{"compound": "rhombohedral Sc6NbTe7I7", "space_group": "R32, #155", "method": "r2SCAN+D4", "volume [Å³ per atom]": 35.1}